m-HfO2, tungsten on the hafnium site adjacent to an oxygen vacancy defect (W_Hf–Vac_O), O site with 4 Hf ligands, mean bond length 2.20 Å, net spin moment 1 μB when the charge is +1 and 2 μB when it is 0
functional: HSE
remark: such energies were too low in their lab check
photon energy of vertical emission on electron capture at charge +1, if radiative: 1.13 eV
vertical photoionization energy for electron emission from charge state 0: 2.82 eV

zinc blende AlAs, arsenic vacancy defect (Vac_As), total magnetic moment 1 μB for q = 0 and 0 μB for q = -1
functional: DD-r2SCAN
remark: one charge is never the lowest (negative U); such values missed their lab check
photon energy of vertical emission on electron capture at charge 0, if radiative: 0.32 eV
vertical photoionization energy for electron emission from charge state -1: 1.45 eV
vertical luminescence energy for valence-band hole capture, initial defect charge -1: 0.90 eV
E_opt (vertical), hole photoionization to the valence band from charge 0: 2.03 eV

ZnTe (F-43m), Sn on Zn's site, net spin 1 μB at charge +1 and 0 μB at charge 0
functional: HISS
remark: such values missed their lab check
photon energy of vertical emission on electron capture at charge +1, if radiative: 1.09 eV
vertical photoionization energy for electron emission from charge state 0: 1.68 eV
vertical luminescence energy for valence-band hole capture, initial defect charge 0: 0.95 eV
E_opt (vertical), hole photoionization to the valence band from charge +1: 1.54 eV

4H-SiC, germanium on the silicon site adjacent to a carbon vacancy defect (Ge_Si–Vac_C), at the h site of Si and the k site of C, spin moment 0 μB in charge state +2 and 1 μB in charge state +1
functional: HSE
remark: such energies were too low in their lab check
photon energy of vertical emission on electron capture at charge +2, if radiative: 0.97 eV
vertical photoionization energy for electron emission from charge state +1: 2.10 eV
vertical luminescence energy for valence-band hole capture, initial defect charge +1: 1.04 eV
E_opt (vertical), hole photoionization to the valence band from charge +2: 2.17 eV

C (Fd-3m), vacancy of C next to interstitial H, net spin 2 μB at charge -1 and 1 μB at charge -2
functional: HISS
remark: such values missed their lab check
photon energy of vertical emission on electron capture at charge -1, if radiative: 0.96 eV
vertical photoionization energy for electron emission from charge state -2: 1.24 eV
vertical luminescence energy for valence-band hole capture, initial defect charge -2: 4.78 eV
E_opt (vertical), hole photoionization to the valence band from charge -1: 5.06 eV

wurtzite GaN, iron on the gallium site adjacent to zinc on the gallium site (Fe_Ga–Zn_Ga), net spin moment: 4 μB for charge 0, 5 μB for charge -1, metastable defect configuration for charge 0
functional: DD-r2SCAN
remark: such values missed their lab check
photon energy of vertical emission on electron capture at charge 0, if radiative: 2.42 eV
vertical photoionization energy for electron emission from charge state -1: 3.22 eV
vertical luminescence energy for valence-band hole capture, initial defect charge -1: 0.47 eV
E_opt (vertical), hole photoionization to the valence band from charge 0: 1.27 eV

β-Ga2O3 (C2/m), Ti on Ga's site next to a vacancy of O, on the Ga site with 6 O neighbours at a mean 2.00 Å and the O site with 3 Ga neighbours at a mean 1.87 Å, net spin 1 μB at charge +2 and 0 μB at charge +1, in a metastable form at charge +2
functional: HSE
remark: one charge is never the lowest (negative U); the pair isn't bound at some charges; such energies were too low in their lab check
photon energy of vertical emission on electron capture at charge +2, if radiative: 1.16 eV
vertical photoionization energy for electron emission from charge state +1: 3.82 eV

α-Al2O3 (R-3c, #167), carbon on the oxygen site (C_O), net spin moment: 1 μB for charge -1, 0 μB for charge -2, metastable defect configuration for charge -2
functional: r²SCAN
remark: such energies were too low in their lab check
photon energy of vertical emission on electron capture at charge -1, if radiative: 0.98 eV
vertical photoionization energy for electron emission from charge state -2: 3.58 eV
vertical luminescence energy for valence-band hole capture, initial defect charge -2: 3.57 eV
E_opt (vertical), hole photoionization to the valence band from charge -1: 6.18 eV

wurtzite AlN, boron on the aluminum site adjacent to interstitial hydrogen (B_Al–H_i), net spin moment: 1 μB for charge 0, 0 μB for charge -1, metastable defect configuration for charge 0
functional: DD-r2SCAN
remark: one charge is never the lowest (negative U); such values missed their lab check
photon energy of vertical emission on electron capture at charge 0, if radiative: 3.29 eV
vertical photoionization energy for electron emission from charge state -1: 5.06 eV
vertical luminescence energy for valence-band hole capture, initial defect charge -1: 1.58 eV
E_opt (vertical), hole photoionization to the valence band from charge 0: 3.36 eV

diamond cubic Si (Fd-3m, #227), arsenic at a substitutional site adjacent to a silicon interstitial (As_Si–Si_i), total magnetic moment 1 μB for q = 0 and 0 μB for q = -1
functional: HISS
remark: it has rearranged away from the named sites; such values missed their lab check
photon energy of vertical emission on electron capture at charge 0, if radiative: 0.27 eV
vertical photoionization energy for electron emission from charge state -1: 0.55 eV
vertical luminescence energy for valence-band hole capture, initial defect charge -1: 0.86 eV
E_opt (vertical), hole photoionization to the valence band from charge 0: 1.15 eV

β-Si3N4, magnesium on the silicon site adjacent to titanium on the silicon site (Mg_Si–Ti_Si), total magnetic moment 0 μB for q = -2 and 1 μB for q = -3
functional: HISS
remark: the pair isn't bound at some charges; such values missed their lab check
photon energy of vertical emission on electron capture at charge -2, if radiative: 0.58 eV
vertical photoionization energy for electron emission from charge state -3: 2.21 eV
vertical luminescence energy for valence-band hole capture, initial defect charge -3: 4.41 eV
E_opt (vertical), hole photoionization to the valence band from charge -2: 6.04 eV

monoclinic ZrO2, interstitial carbon (C_i), net spin moment: 1 μB for charge -3, 0 μB for charge -4, metastable defect configuration for charge -4
functional: HISS
remark: one charge is never the lowest (negative U); the same atoms are lower as another defect; the host also self-traps holes; such values missed their lab check
vertical luminescence energy for valence-band hole capture, initial defect charge -4: 3.40 eV